| formula | system | functional | remark | isotropic Si-29 hyperfine coupling of the atom with the most spin (charge state +1) [MHz] |
|---|---|---|---|---|
| O vacancy near the interface in HfO2/SiO2/Si(110) | site bound to 2 Si in amorphous SiO2, 0.2 Å from interface 1, where SiO2 meets the upper (110) face of silicon | HSE | one site in one model; this method missed its lab check | -237.6 |
| a Ge vacancy near the interface of SiO2 on Si0.5Ge0.5(001) strained to Si | 4.9 Å into the Si0.5Ge0.5 from interface 1, at a site bonded to 2 Ge + 2 Si | HSE | one site in one model; this method missed its lab check | -297.1 |